First-principles data

a Si dangling bond (backed by two Ge and one O) with added H near the interface of HfO2/SiO2 on Si0.75Ge0.25(001) strained to Si (0.4 Å into the Si0.75Ge0.25 from interface 4, the lower (001) face of Si0.75Ge0.25 against SiO2) was studied in r²SCAN (remark: one site in one model; a lower structure may be missing; the same calculation in HSE06 missed its lab check), where its binding energy (positive if bound) relative to interstitial H 6.6 Å into the Si0.75Ge0.25 (Fermi level at the VBM of Si0.75Ge0.25) equals 2.57 eV, its binding energy (positive if bound) relative to interstitial H 6.6 Å into the Si0.75Ge0.25 (Fermi level at mid-gap of Si0.75Ge0.25) equals 2.85 eV and its binding energy (positive if bound) relative to interstitial H 6.6 Å into the Si0.75Ge0.25 (Fermi level at the CBM of Si0.75Ge0.25) equals 2.50 eV.